Calculated properties

When RbLaPo2 (space group R-3m) is calculated with r2SCAN+rVV10 shifted to the HSE06 gap, the calculated absorption threshold measured from the band-gap energy is 0.63 eV, the direct absorption onset at α = 10 μm⁻¹ is 2.68 eV, the coefficient of direct absorption for 589 nm light is 0.00 per μm and the maximum theoretical PV efficiency for a 0.5-micrometer-thick absorber (direct absorption only) is 8.0 %.

When Al3RhNiCoZr3 (space group P-6, No. 174) is calculated with r²SCAN, the average QTAIM atomic volume of Zr is 14.2 Å³, the average QTAIM atomic volume of Co is 20.4 Å³, the average QTAIM atomic volume of Ni is 24.4 Å³, the average QTAIM atomic volume of Rh is 25.7 Å³ and the average QTAIM atomic volume of Al is 11.0 Å³.